Calculations on RbNaMnCl₄ (P2₁/m, No. 11) with r²SCAN+U+rVV10 yield a volume per atom of 27.8 Å^3/atom.
With r2SCAN, we obtain for Sc3Fe7Ga2 (R-3m) a ΔH_f of -0.22 eV atom⁻¹.
With r2SCAN, we obtain for LiCrO₃F (C2/m, No. 12) a calculated lowest direct bandgap of 3.04 eV.
With r2SCAN, we obtain for Ti (R-3m) a R at λ = 450 nm of 53 %, a R at λ = 550 nm of 56 %, a R at λ = 633 nm of 60 % and a R at λ = 650 nm of 60 %.
Calculations on ZnCl₆ (P1̄, No. 2) with r²SCAN+rVV10 yield a hole effective mass m_h* at 9° to the [11̄0] axis of 1.2 m₀, a hole effective mass m_h* at 19° to the [111] axis of 1.5 m₀ and a hole effective mass m_h* at 32° to the [111̄] axis of 21 m₀.
With r²SCAN+rVV10, we obtain for Ag₂GeTe₃ (Imm2, No. 44) a NN Ge–Te separation of 2.57 Å and a NN Ag–Te separation of 2.73 Å.
With r2SCAN, we obtain for K3LaBi2O6 (P-3m1) a NN Bi–O separation of 2.04 Å, a NN La–O separation of 2.39 Å and a NN K–O separation of 2.85 Å.
With r²SCAN + spin-orbit coupling, we obtain for C₇H₈BrNO (P1̄, No. 2) a r2SCAN band gap with spin-orbit coupling of 3.53 eV.
Calculations on HfZr₁₂In₃ (P4/mmm, No. 123) with r2SCAN yield a density of states at the Fermi energy including spin-orbit interaction of 0.93 per eV per atom.
With r2SCAN, we obtain for Ca₂In₄Sn₃ (C2/m, No. 12) an In–In nearest-neighbor distance of 3.12 Å, a NN In–Sn separation of 3.16 Å and a NN Ca–Sn separation of 3.24 Å.
Calculations on Mg₃Sn₅ (Cmmm, No. 65) with r2SCAN yield a bandwidth of hyperbolic dispersion of 0.00 eV and an average interband dielectric loss factor ε″ over the 800–2500 nm band of 69.
With r2SCAN, we obtain for TaNb₁₄Zn (P4/mmm, No. 123) a volume per atom of 17.8 Å^3/atom.
Calculations on LaRhPdSnSb (P4/nmm, No. 129) with r2SCAN yield a mean Bader atomic volume of lanthanum of 22.8 Å^3, a mean Bader atomic volume of rhodium of 20.3 Å^3, a mean Bader atomic volume of palladium of 22.6 Å^3, a mean Bader atomic volume of tin of 22.3 Å^3 and a mean Bader atomic volume of antimony of 22.7 Å^3.
Calculations on YCo (R3̄m, No. 166) with r²SCAN+rVV10 yield an unscreened Drude plasma frequency ħω_p of 2.92 eV, an unscreened plasma energy (minimum over polarisation directions) of 1.22 eV, a first (lowest) plasmon energy of 12.57 eV, an absorptance averaged over the solar spectrum in the opaque limit of 46 %, a luminous transmittance of a 10 nm thick film of 25 % and a bandwidth of hyperbolic dispersion of 0.00 eV.
Calculations on La2CuAu (Pmn21) with r2SCAN yield a real part ε_1 of the complex permittivity for 633 nm light of -8.6 and an imaginary relative permittivity (2nk) at 633 nm of 13.
With r2SCAN, we obtain for CaZnGa (C2/m, No. 12) a R at λ = 450 nm of 57 %, a R at λ = 550 nm of 61 %, a R at λ = 633 nm of 57 % and a R at λ = 650 nm of 57 %.
Calculations on CrSiS₃ (R3̄, No. 148) with r²SCAN+rVV10 yield a Cr 3d PDOS per atom integrated over occupied states of 4.7, a chromium 3d band centre (filled states only, valence band top at zero) of -2.06 eV, a Si 3p PDOS per atom integrated over occupied states of 2.4, a S 3p PDOS per atom integrated over occupied states of 4.6 and a sulfur 3p band centre (filled states only, valence band top at zero) of -2.88 eV.
Calculations on Ba3Ir2Sn4 (C2/m) with r2SCAN yield an elastic stiffness C46 of -1.3 GPa.
With r2SCAN, we obtain for Fe₂Pt₄Cu₃ (C2/m, No. 12) a spontaneous magnetization of 0.74 T and a spin polarization at the Fermi level of -36 %.
With r2SCAN, we obtain for LaIr₂Sn₂ (I4/mmm, No. 139) a density of states at the Fermi energy including spin-orbit interaction of 0.68 per eV per atom.
Calculations on MgV3O7 (Pnma) with r²SCAN+U yield a net magnetic moment μ of 0.00 Bohr magnetons per atom.
With r²SCAN+rVV10, we obtain for TlAg₂GaTe₄ (I4̄, No. 82) an E above hull of 47 meV/atom, an E_coh per atom of 2.92 eV atom⁻¹, a theoretical density of 6.43 g/cm³ and a formation energy with SOC of -0.202 eV atom⁻¹.
Calculations on VFe₂Rh₃ (Cmmm, No. 65) with r2SCAN yield a net magnetic moment μ of 1.10 Bohr magnetons per atom.
Calculations on AlMo4S8 (F-43m) with GW (G0W0 from r²SCAN) yield a calculated lowest direct bandgap of 0.86 eV, a magnitude of the valence-band-edge exchange splitting of 0.00 eV, an energy separation between the spin-up and spin-down conduction band minima of 1.11 eV, a Z(VBM) of 0.73 and a quasiparticle renormalization factor Z at the CBM of 0.74.
Calculations on Ho2SbO2 (I4/mmm) with r2SCAN yield a ΔH_f of -3.03 eV atom⁻¹.
With r²SCAN+U, we obtain for Ba₃Bi₂MnO₉ (P3̄m1, No. 164) a Fermi-level density of states of 0.074 per eV per atom.
Calculations on Cs₃Ag₂CdCl₉ (P3̄m1, No. 164) with r²SCAN+rVV10 yield an Ag-4d N(E_F) per eV per Ag atom of 0.57, a Cd-4d N(E_F) per eV per Cd atom of 0.023 and a Cl-3p N(E_F) per eV per Cl atom of 0.24.
Calculations on AcPa₃O₈ (R3̄m, No. 166) with r2SCAN yield a NN Pa–O separation of 2.19 Å and a NN Ac–O separation of 2.52 Å.
Calculations on CaThGa₃ (Cmcm, No. 63) with r2SCAN yield a Ga–Ga nearest-neighbor distance of 2.45 Å, a NN Ca–Ga separation of 3.10 Å and a NN Th–Ga separation of 3.25 Å.
With r2SCAN, we obtain for ZrMn4Si2 (P42/mnm) a L* of 77, an a* of 0.00, a color parameter b* of 1 and a chroma C* of 1.
Calculations on ScHfIr4Si2 (Amm2) with r2SCAN yield an Im ε_inter at ħω = 0.5 eV of 71, an Im ε_inter at ħω = 0.75 eV of 42, an Im ε_inter at ħω = 1 eV of 38, an Im ε_inter at ħω = 1.25 eV of 27, an Im ε_inter at ħω = 1.5 eV of 18 and an Im ε_inter at ħω = 2 eV of 15.
Calculations on GdRh₂Si₂ (I4/mmm, No. 139) with r2SCAN yield a net magnetic moment μ of 0.00 Bohr magnetons per atom.